{"formula": "MoIr3Al2", "sg": "P4/mmm", "case": "(110) surface, 4.1 Å film", "xc": "HSE", "remark": "doubtful", "density of states N(E) averaged over approximately EF ± 0.2 eV [states/eV per atom]": 0.617}
{"formula": "tetragonal CaMgY2", "sg": "P4mm", "case": "Cd replacing Ca (Cd_Ca), substituted fraction x = 1/8", "xc": "r2SCAN+SOC", "density of states N(E) averaged over approximately EF ± 0.4 eV [states/eV per atom]": 1.198}
{"formula": "tetragonal Al6GaN8Y", "sg": "P-42m", "case": "neutral Al monovacancy (V_Al) (site 1 of 3), 32-atom supercell", "xc": "mBEEF", "remark": "doubtful: the cell, or its vacuum, may be too small for this result", "total spin moment per cell [Bohr magnetons]": 1, "highest spin magnetic moment among all atomic sites [Bohr magnetons]": 0.362}
{"formula": "(100) tetragonal Ge2LaMgRh surface", "sg": "I-4m2", "case": "slab thickness = 12.5 Å", "xc": "HSE", "vacuum work function [eV]": 3.57}
{"formula": "LaAu2ZnGa2", "sg": "P-3m1", "case": "(11-20) surface, 8.7 Å film", "xc": "BEEF-vdW", "remark": "doubtful: it includes the strain energy of another functional's geometry", "surface energy per unit area [J m⁻²]": 0.83}
{"formula": "Cu2Sb2S5", "case": "Ti substituting for Sb in a sheet, 1 in 8", "xc": "GGA-PBEsol", "ΔE_sub [eV]": -3.31}
{"formula": "(11-20) hexagonal CaCuSb surface", "sg": "P6_3/mmc", "case": "slab thickness = 6.6 Å", "xc": "HSE", "calculated minimum direct band gap [eV]": 1.160}
{"formula": "tetragonal La4SbTe7", "sg": "P-4m2", "case": "Se replacing Te (Se_Te) (site 2 of 5), substituted fraction x = 1/14", "xc": "r²SCAN", "lattice parameter a [Å]": 4.501, "unit cell dimension c [Å]": 18.80, "average nearest-neighbor distance at the 8-coordinate dopant site [Å]": 3.256, "volumetric strain based on volume per atom [%]": -1.230}
{"formula": "monoclinic CoPdSb4", "sg": "P2_1/c", "xc": "GAM", "atomic volume [A^3/atom]": 22.6}
{"formula": "monoclinic Mn3Rb2S4", "sg": "C2/m", "case": "neutral Rb interstitial (Rb_i), 36-atom supercell", "xc": "r²SCAN", "remark": "not the ground state", "total spin moment per cell [Bohr magnetons]": 59, "highest spin magnetic moment among all atomic sites [Bohr magnetons]": 4.326}
{"formula": "triclinic Al2Fe3Si3", "sg": "P-1", "case": "Mn replacing Al (Mn_Al) (13-fold site), substituted fraction x = 1/8", "xc": "r2SCAN+rVV10", "remark": "doubtful", "total spin moment per cell [Bohr magnetons]": 4.001, "highest spin magnetic moment among all atomic sites [Bohr magnetons]": 3.364}
{"formula": "tetragonal LaScZn2", "sg": "P4/mmm", "case": "neutral Sc monovacancy (V_Sc), 32-atom host supercell, chemical potentials taken from the elemental phases", "xc": "MACE-MPA-0 (machine-learned potential)", "energy of formation [eV]": 1.82}
{"formula": "Si5C3", "sg": "I-42m", "xc": "HSE", "calculated bandgap [eV]": 0.92}
{"formula": "rhombohedral ordered InTe0.5Se0.5", "sg": "R-3m", "case": "neutral Te antisite on the In site (Te_In), 28-atom supercell", "xc": "r2SCAN-L", "density of states N(E) averaged over approximately EF ± 0.4 eV [states/eV per atom]": 0.450}
{"formula": "hexagonal Ag6Al4Y", "sg": "P-6m2", "case": "neutral Ag interstitial (Ag_i), 33-atom host supercell, chemical potentials taken from the elemental phases", "xc": "HSE", "remark": "doubtful: it includes the strain energy of another functional's geometry", "energy of formation [eV]": 1.79}
{"formula": "(11-20) trigonal F6Ni2Sr surface", "sg": "P-31m", "case": "slab thickness = 7.8 Å", "xc": "GGA-PBEsol", "surface energy per unit area [J m⁻²]": 0.64}
{"formula": "tetragonal GaVZn2", "sg": "P4/mmm", "case": "neutral Zn antisite on the Ga site (Zn_Ga), 32-atom host supercell, chemical potentials taken from the elemental phases", "xc": "GGA-PBEsol", "energy of formation [eV]": 0.20}
{"formula": "orthorhombic ordered In0.5Al0.5As0.5Sb0.5", "sg": "Pmn2_1", "case": "neutral As antisite on the Al site (As_Al), 32-atom host supercell, chemical potentials taken from the elemental phases", "xc": "MACE-MPA-0 (machine-learned potential)", "energy of formation [eV]": 1.33}
{"formula": "orthorhombic Ba2CaOP2Sr", "sg": "Immm", "xc": "r²SCAN", "atomic volume [A^3/atom]": 27.2}
{"formula": "cassiterite (O2Sn)", "case": "Cr replacing Sn (Cr_Sn), substituted fraction x = 1/8", "xc": "PBEsol+U", "calculated energy gap between occupied and unoccupied states [eV]": 0.606}
{"formula": "monoclinic Cd5HgSe6", "sg": "Cm", "case": "Cu replacing Cd (Cu_Cd) (site 4 of 5), substituted fraction x = 1/15", "xc": "HSE", "remark": "doubtful", "total spin moment per cell [Bohr magnetons]": 1, "highest spin magnetic moment among all atomic sites [Bohr magnetons]": 0.417}
{"formula": "Ir4Ni5", "sg": "I4/mmm", "case": "(100) surface, 7.8 Å film", "xc": "r²SCAN", "vacuum work function [eV]": 4.45}
{"formula": "AuIn", "case": "slab cut parallel to the (001) plane, roughly 13 Å in thickness, outermost In sites occupied by Ag", "xc": "r²SCAN", "vacuum work function [eV]": 4.44}
{"formula": "orthorhombic AgCu2PS4", "sg": "Pmn2_1", "case": "Ti replacing P (Ti_P), substituted fraction x = 1/4", "xc": "MACE-MPA-0 (machine-learned potential)", "ΔE_sub [eV]": -2.80}